gas-phase dissociative electron attachment e⁻ + MoMeF2 → MoMeF + F⁻ by ωB97M-V//ωB97X-D3(BJ) (remark: not checked against measurements) -> minimum energy thermochemically required for the reaction at 0 K 2.13 eV
gas-phase dissociative electron attachment e⁻ + AlCl(NEtMe) → Al(NEtMe) + Cl⁻ by CCSD(T)//ωB97X-D3(BJ) (remark: not checked against measurements) -> minimum energy thermochemically required for the reaction at 0 K -0.23 eV
electron-induced dipolar dissociation of gaseous NiO(OH) into O⁻ and Ni(OH)⁺ by r2SCAN-D4//ωB97X-D3(BJ) (remark: not checked against measurements) -> minimum energy thermochemically required for the reaction at 0 K 11.23 eV
the gas-phase dissociative ionization e⁻ + TiOCl → TiCl + O⁺ + 2 e⁻ by ωB97M-V//ωB97X-D3(BJ) (remark: not checked against measurements) -> minimum energy thermochemically required for the reaction at 0 K 20.66 eV
the gas-phase dissociative electron attachment e⁻ + nPrNH2 → C2H5⁻ + CH2NH2, parent molecule: propylamine by B2GP-PLYP-D3(BJ)//ωB97X-D3(BJ) (remark: not checked against measurements) -> minimum energy thermochemically required for the reaction at 0 K 3.65 eV
reaction ReF3(g) + e⁻ → ReF2(g) + F⁻(g) by CCSD(T)//ωB97X-D3(BJ) (remark: not checked against measurements) -> minimum energy thermochemically required for the reaction at 0 K 1.15 eV
dissociative attachment of a free electron to an isolated AlBr molecule to form Al⁻ and Br by PBE0-D3(BJ)//ωB97X-D3(BJ) (remark: not checked against measurements) -> minimum energy thermochemically required for the reaction at 0 K 3.94 eV
electron-induced dipolar dissociation of gaseous GeHBr2 into H⁻ and GeBr2⁺ by B2GP-PLYP-D3(BJ)//ωB97X-D3(BJ) (remark: not checked against measurements) -> minimum energy thermochemically required for the reaction at 0 K 10.36 eV